Calculated properties

dissociative electron ionisation of isolated InH3(PH3) (products: InH3, PH3⁺, 2 e⁻) was studied in ωB97M-V//ωB97X-D3(BJ) (remark: not checked against measurements), where its thermochemical threshold energy at 0 K equals 10.20 eV.
Ir on the Al site in α-Al2O3 (in its lowest form at each charge) was studied in hybrid DFT (HSE06) (remark: not checked against measurements), where its change in formation energy at a hydrostatic volume change of -1.5% (charge 0) equals 166 meV, its change in formation energy at a hydrostatic volume change of +1.5% (charge 0) equals -158 meV, its change in formation energy at -2% biaxial strain in the (001) plane (charge 0) equals 335 meV, its change in formation energy at +2% biaxial strain in the (001) plane (charge 0) equals -351 meV, its change in formation energy at -1% strain under uniaxial stress along [100] in the most favourable orientation (charge 0) equals 60 meV and its change in formation energy at +1% strain under uniaxial stress along [100] in the most favourable orientation (charge 0) equals -61 meV.